First-principles data

WCrIr6 [P4/mmm]; MS2; density of states within about 0.2 eV of the Fermi energy: 0.525 states/eV per atom; spin polarisation in the vicinity of the Fermi level: 37.54 %; maximum local spin moment: 2.245 Bohr magnetons
orthorhombic NiCo₂Ge₂ [#51]; PET-OMat-S (machine-learned potential); lowest q = 0 optical phonon frequency ν_opt (minus sign if imaginary): 70.74 1/cm
La2SiO5 [C2/c], +1.5% biaxial strain in the (001) plane; HSE; calculated electronic band gap: 5.56 eV [lab value: La2SiO5 (P21/c): optical gap 4.94 eV (undoped, indirect Tauc plot, diffuse reflectance)]
trigonal La₂STeH₂ [#164], uniaxial [11̄00] strain of +1%; HSE; calculated minimum direct band gap: 2.502 eV; hole effective mass mh* harmonically averaged over directions: 0.665 m_0; energy difference ΔE with respect to the unstrained lattice: 0.724 meV per atom; σ (uniaxial, tension positive): 1.211 GPa